Crystal; Symmetry; System; Method; Result
alpha-LiFeO2-type lithium indate; -; (001) plane strained biaxially by -3%; MACE-MPA-0+D3(BJ) (machine-learned potential); "strain energy per atom 17.30 meV per atom; mean biaxial stress (tension positive) -8.689 GPa"
TaWSi₄; C2/m; -; GGA-PBE; "a-axis length 8.652 Å; b 3.256 Å; cell length c 6.516 Å; ρ 9.313 g/cm3; average distance from each atom to its closest neighbor 2.649 Å; lattice angle β of the conventional cell 112.0 degrees"